{"compound": "bulk SiGe (F-43m) in which 1.56% of the germanium sites are occupied by phosphorus (impurity density 3.7×10²⁰ cm⁻³)", "system": "ordered alloy supercell, periodic charge-neutral doping, pristine r2SCAN lattice constants, SOC not included", "method": "HSE06 on r2SCAN geometries", "remark": "not checked against measurements", "Fermi energy measured from the bottom of the conduction band in the dopant-free host with as many added electrons and a uniform neutralizing background [eV]": 0.156}
{"compound": "4H-SiC (P63mc) with As on 6.25% of the Si sites (3.0×10²¹ cm⁻³)", "system": "periodic array of neutral dopants, site beside 4 C (quasi-cubic), at the undoped r2SCAN lattice, site symmetry 3m, no spin-orbit coupling", "method": "HSE06 on r2SCAN geometries", "remark": "not checked against measurements; another form is close in energy, and other methods may prefer it", "E_F − E_C (rigid-band approximation, undoped host at the same electron concentration) [eV]": 0.547, "Fermi-level density of states N(E_F) for the same number of electrons in rigid host bands [per eV per cm³]": 1.1e+22}